{"compound": "aqueous [CrF(OH)(H2O)4]⁺", "system": "octahedral, quartet", "method": "ωB97M-V/SMD//B3LYP-D4 with no outer waters", "highest occupied orbital eigenvalue εH [eV]": -10.044, "LUMO energy (may be a diffuse state) [eV]": 0.424, "ΔE_solv (continuum model) [kJ/mol]": -448.1, "electric dipole moment μ (centre-of-mass origin) [D]": 16.21}
{"compound": "tetragonal (P42/nmc) Hf0.5Zr0.5O2 with Ga on 6.25% of the cation sites and compensating vacancies on 1.56% of the O sites", "system": "stress-free, one quasi-random Hf15Zr15Ga2O63 cell", "method": "r²SCAN+rVV10", "average Bader charge of Ga [e]": 1.99, "average Bader charge of Hf [e]": 2.73, "average Bader charge of Zr [e]": 2.70, "average Bader charge of O [e]": -1.36}